Calculated properties

r2SCAN run on CrFeW (#74), substitutional niobium impurity at the tungsten site, 1 in 12 finished: substitutional energy = -0.23 eV
MGGAC run on Bi2Pd (Fm-3m), (110) surface, 14.3 Å film (remark: doubtful) finished: average DOS within approximately ±0.2 eV of the Fermi level = 0.525 states/eV per atom
r2SCAN run on CoSi2Ta2 (#12), (100)-oriented surface, 12.6 Å film finished: surface energy γ = 2.66 J m⁻²
PBEsol run on BCIn2Ni2Rh4 (#139) finished: compression modulus = 219 GPa
HISS run on ordered Hf0.5Zr0.5Ge (#26), (010)-oriented surface, 10.7 Å film finished: theoretical band gap Eg = 0.00 eV
optB86b-vdW run on AlFe2Si (#123) (remark: doubtful: it includes the strain energy of another functional's geometry) finished: formation energy per atom = -0.50 eV atom⁻¹
PBEsol+DMFT run on ordered Hf1.5Ti1.5Al (#25) finished: largest persistent d-electron local moment in the paramagnet = 0.193 μB, largest instantaneous d-shell magnetic moment = 1.656 μB, quasi-particle mass in units of the bare band mass = 1.129
PBEsol run on Al13Cr4Si4 (#119) finished: lattice parameter a = 7.654 angstrom, c lattice constant = 10.82 angstrom
HSE12s run on Nb2S7TeW2 (#8) finished: average DOS within approximately ±0.4 eV of the Fermi level = 0.382 states/eV per atom
PBEsol run on MoRh4 (#139) finished: compression modulus = 289 GPa
MACE-MPA-0 (machine-learned potential) run on Hf6GaSb2 (P-62m), (10-10) surface, 13.0 Å film finished: surface energy γ = 1.36 J m⁻²
r2SCAN run on FeHfNiSi2 (#119), (100)-oriented surface, 7.4 Å film finished: average DOS within approximately ±0.2 eV of the Fermi level = 0.596 states/eV per atom, spin polarisation near the Fermi level = 5.09 %, maximum spin magnetic moment on a single atom = 2.769 μB
PBEsol+DMFT run on Ti4V2C3N3 (P3m1), neutral C-on-N antisite (site 2 of 3), 48-atom cell (remark: doubtful: the cells may differ in a second way, such as a distortion that only some of them made, so their differences needn't come from the stated change) finished: largest persistent d-electron local moment in the paramagnet = 0.236 μB
MEAM (force field) run on Ni3Pt (#166) finished: atomic volume = 12.2 Å3/atom
r2SCAN run on Al5W (#182), substitutional sodium impurity at the tungsten site, 1 in 8 finished: average DOS within approximately ±0.4 eV of the Fermi level = 0.237 states/eV per atom
r2SCAN run on Ag7Cu3 (Amm2), (010) surface, 7.9 Å film finished: average DOS within approximately ±0.2 eV of the Fermi level = 0.255 states/eV per atom
HISS run on N6ScY5 (#12), (010)-oriented surface, 5.1 Å film finished: ionization potential (IP) = 2.78 eV
PBEsol run on FeCo2Al8 (Immm) (remark: not the ground state) finished: atomic volume = 13.5 Å3/atom
LDA run on CoNi2Zn (I4/mmm), (100) surface, 7.1 Å film finished: theoretical band gap Eg = 0.00 eV
HISS run on Li2S4SiZn (#82), (100)-oriented surface, 8.3 Å film (remark: doubtful: it includes the strain energy of another functional's geometry) finished: surface energy γ = 0.62 J m⁻²
HSE06 run on NV2Zn (#194), (10-10)-oriented surface, 9.9 Å film finished: theoretical band gap Eg = 0.00 eV
r2SCAN+rVV10 run on V2Mo3Cr4 (P-3m1), (10-10) surface, 7.3 Å film finished: average DOS within approximately ±0.2 eV of the Fermi level = 0.902 states/eV per atom
PBEsol run on Co4Fe4NiPt (#38), (010)-oriented surface, 3.6 Å film finished: average nearest-neighbor distance = 2.389 angstrom, extent of the slab's atomic coordinates along the surface normal = 2.184 angstrom, min. internuclear distance = 2.325 angstrom
PET-MAD-S 1.6+D3(BJ) (machine-learned potential) run on HgMgSe2Te2Zn2 (#1) finished: Hill-averaged shear modulus GH = 20.21 GPa, Hill Young's modulus EH = 53.32 GPa, highest Gamma-point phonon wavenumber of the calculated cell = 290.6 cm⁻¹, mixing energy relative to MgHgZn2Te4 and MgHgZn2Se4 in the I-4 structure = 9.437 meV atom⁻¹, Voigt-Reuss-Hill Poisson ratio ν_VRH = 0.319, longitudinal sound velocity vl (polycrystalline) = 3.628 km s⁻¹